Simulation summary

| formula | space group | system | method | remark | spin-up minus spin-down p occupation in the atom's PAW sphere [electrons] |
|---|---|---|---|---|---|
| monoclinic HfO2 | P21/c | N on O's site next to Ti on Hf's site, charge 0, spin 1/2, on the O site with 3 Hf at a mean 2.08 Å, about C1 symmetry, nucleus: O with 3 Hf at 2.02 to 2.16 Å, 2.81 Å from the atom with the most spin | hybrid DFT (HSE06) | this charge is never the stable one | 0.023 |
| monoclinic zirconium oxide | No. 14 | Al–vacancy complex (Al_Zr–V_O), charge 0, spin 1/2, on the O site with 3 Zr at a mean 2.09 Å, about C1 symmetry, nucleus: O with 3 Zr at 2.05 to 2.15 Å, 4.55 Å from the atom with the most spin | hybrid DFT (HSE06) | - | 0.013 |